Computed values

cubic Mo (Im$\bar{3}$m), C-S pair (interstitial C and S on Mo's site), 108 atoms in the defect-free supercell by PBEsol on rescaled r²SCAN geometries (remark: not checked against measurements; the interaction reaches far, so further shells and periodic images may matter; only an order of magnitude, with no vibrational entropy) => equilibrium log₁₀[c$_{pair}$/(c$_{1}$ c$_{2}$)] in dilute solution at 100 °C (c$_{1}$ and c$_{2}$ for unpaired atoms, all concentrations per host atom) 12.6, equilibrium log₁₀[c$_{pair}$/(c$_{1}$ c$_{2}$)] in dilute solution at 400 °C (c$_{1}$ and c$_{2}$ for unpaired atoms, all concentrations per host atom) 6.8